Calculated properties

Task: estimate the DFT (r2SCAN) result for LiLaAu2Zn2 (space group C2/m).
Answer: formation energy -0.61 eV per atom

Q: What does PET-OMat-S (machine-learned potential) give for BaCo2Si (space group P6_3/mmc, No. 194)?
A: The volume per atom is 20.5 Å^3/atom.

Q: What does DFT (PBEsol) give for YCrRh6 (space group P4/mmm, No. 123)?
A: The lowest zone-center optical phonon frequency (negative if imaginary) is 88.62 cm^-1.

Q: What does r²SCAN+D3(BJ) give for SbBN2 (space group P2_1/m, No. 11)?
A: The volume per atom is 17.9 Å^3/atom.

Task: estimate the DFT (r2SCAN) result for CaYCo2Si (space group Imm2, No. 44).
Answer: mean density of states in a window of roughly ±0.2 eV centred on EF 0.521 states/eV per atom, modulus of rigidity (Hill average) 35.43 GPa, Young's modulus E in the Hill approximation 92.59 GPa, ν (Hill average) 0.307, polycrystalline longitudinal elastic wave velocity vl 5.004 km/s and isotropic aggregate VS 2.642 km/s

Q: What does DFT (PBEsol) give for TaHf7N4 (space group P3m1)?
A: The formation energy is -1.29 eV per atom.

Task: estimate the DFT (PBEsol) result for TaWFe2Co8 (space group P-4m2, No. 115).
Answer: formation energy -0.04 eV per atom

Q: What does optB88-vdW give for Sb2InSn (space group P4/mmm, No. 123) ((001)-plane biaxial strain: -3%)?
A: The mean in-plane stress σ∥ (positive = tensile) is -4.330 GPa.

Task: estimate the PET-OMat-S (machine-learned potential) result for Co6HfGe4 (space group P-6m2).
Answer: modulus of rigidity (Hill average) 82.98 GPa, Young's modulus E in the Hill approximation 215.9 GPa, c11 273.2 GPa, c12 128.4 GPa, c13 134.7 GPa and c33 284.2 GPa

Task: estimate the DFT-LDA result for Hf2MoGe2 (space group P4/mbm).
Answer: mean density of states in a window of roughly ±0.2 eV centred on EF 0.285 states/eV per atom

Task: estimate the WC result for ReCo3 (space group P63/mmc) (on the lattice of ReIr3).
Answer: net magnetic moment μ 0.54 μB per atom

Q: What does DFT (PBEsol) give for AuAgO2 (space group R-3m) (on the lattice of ScAgO2)?
A: The mean density of states in a window of roughly ±0.2 eV centred on EF is 0.787 states/eV per atom and the mean Fermi speed is 2.381 10⁵ m/s.